DFT results

When tantalum vanadium niobium oxide (Ta2VNbO10) in Amm2 is calculated with RPBE (remark: doubtful), the electron effective mass is 1.35 m_0.
We ran PBEsol on a (110) film of CoHf intermetallic (around 9 angstroms thick, outermost hafnium swapped out for beryllium) and found that its DOS within ~0.2 eV of EF is 0.701 states/eV per atom.
We ran PET-MAD-S 1.6 (machine-learned potential) on In6Al intermetallic in C2/m (remark: without LO-TO splitting) and found that its ω_max(Γ) is 201 cm^-1.
We ran r2SCAN on a neutral Cd vacancy in CdZnSn2O6 in R3 (40-atom cell) and found that its net spin magnetic moment per cell is 2 Bohr magnetons and its maximum local spin moment is 0.372 Bohr magnetons.
We ran PBE on the (001) surface of hafnium vanadium nitride (HfVN2) in Pmmn (10.2 Å thick layer) and found that its nearest-neighbor distance averaged over all atoms is 2.126 Å, its geometric slab thickness excluding atomic radii is 8.864 Å and its shortest interatomic distance is 2.105 Å.
We ran revPBE on the (11-20) surface of InGaNAs in P3m1 (3.7 Å film) and found that its CBM depth below vacuum is 3.40 eV.
When a neutral Ge monovacancy (VGe) (next to 3 Si and 1 Sn) in SnSiGe2 in R3m (supercell size: 28 atoms) is calculated with PBEsol, the DOS within ~0.4 eV of EF is 0.239 states/eV per atom.
We ran PBEsol on a neutral Hf monovacancy (VHf) in hafnium titanium oxide (HfTiO4) in C2/m (supercell size: 36 atoms) and found that its average outward relaxation of the first-neighbor shell around the defect is 0.172 Å and its maximum host-atom displacement is 0.516 Å.
We ran r2SCAN on a neutral Ti self-interstitial (Ti_i) in tantalum titanium selenide (TaTiSe4) in P-6m2 (supercell size: 24 atoms) and found that its DOS within ~0.4 eV of EF is 0.566 states/eV per atom.
We ran PBE on a N-on-O substitution (NO) (next to 1 Ta) in barium scandium tantalum oxide (Ba2ScTaO6) in P4/mmm (1 out of 24) and found that its a-axis lattice constant is 4.127 Å, its lattice constant c is 8.425 Å, its average distance from the dopant site to its nearest neighbor is 1.956 Å and its relative variation of the volume per atom is 0.412 %.
We ran PBEsol on a neutral Sn monovacancy (VSn) in cesium tin chloride (Cs2SnCl6) in Fm-3m (36-atom supercell, elemental reference states) (remark: doubtful: it includes the strain energy of another functional's geometry) and found that its formation energy is 8.04 eV.
We ran BLYP on SrCaTiSnO6 in Pmmm (remark: doubtful: the cell and its end members may not have kept one structure) and found that its enthalpy of mixing ΔH_mix from the P4/mmm end members Sr2TiSnO6 and Ca2TiSnO6 is 1.485 meV/atom.